Simulation summary

When the (0001) surface plane of CsSr2As [R-3m] is calculated with r²SCAN+rVV10, the vacuum work function is 1.74 eV.
We ran r²SCAN+rVV10 on the (101) surface plane of Au2Hg [Immm] and found that its vacuum work function is 4.89 eV.
When the (011) surface plane of Be2Mn2Al3Rh5Se16 [P2/m] is calculated with DFT-r2SCAN, the vacuum work function is 5.49 eV.
When the (10-13) surface of LuTaP2 [P63/mmc] is calculated with DFT-r2SCAN, the vacuum work function is 3.11 eV.
When the (01-18) surface of Hf2ZrB4N [R-3m] is calculated with DFT-r2SCAN, the vacuum work function is 3.77 eV.
We ran DFT-r2SCAN on the (111) surface plane of cubic zirconium(II) hydride and found that its vacuum work function is 3.73 eV.
We ran DFT-r2SCAN on the (111) surface plane of WOs2Al3Ge2 [P4/mmm] and found that its vacuum work function is 4.66 eV.
When the (210) surface plane of scandium monosilicide [Pnma] is calculated with DFT-r2SCAN, the vacuum work function is 4.14 eV.